First-principles data

Formula & Space group & Method & Remark & Energy of mixing ΔE_mix (reference states: V4Al5 and Cr4Al5, both in space group I4/mmm) [meV per atom] \\
\hline
VCr3Al5 & #44 & r2SCAN meta-GGA & doubtful: the cell and its end members may not have kept one structure & -49.20 \\